Calculations on an O atom (bonded to 2 In and 1 Ga; 3.48 Å from the defect) at an O vacancy holding one H (charge +1; as H on metal; the missing O was bonded to 2 In and 1 Ga; nearest metals Ga at 1.8 Å, In at 2.3 Å, In at 2.7 Å, Zn at 3.2 Å and In at 3.5 Å) in low-density a-InGaZnO4 model with ρ = 4.75 g·cm⁻³ with LAK on r2SCAN geometries (remark: such values missed their lab check; a learned potential made the glass) yield a ¹⁷O NMR quadrupolar coupling parameter C_Q of 4.45 MHz.